DFT results

bare W(110) vs. amorphous Si3N4, NH2 and NH densities 4.3 and 4.3 nm⁻², initial uptake of tetrakis(dimethylamido)hafnium after the inhibitor iodoethane (100 Pa; a full layer wherever it stays), precursor gas at 10 Pa by transition-state theory on optB88-vdW//r2SCAN+rVV10 (no better than guessing on published processes) (remark: r2SCAN+rVV10 missed its lab check on sticking probabilities; first steps on ideal surfaces, not a film's selectivity; one patch of a glass that a learned potential made; the slab has a lower form; this approach missed its lab check on selectivity; uptake on W(110) may be too high) => base-10 logarithm of the uptake rate on W(110) relative to Si3N4 at 250 °C -10.1, base-10 logarithm of the uptake rate on W(110) relative to Si3N4 at 350 °C -8.5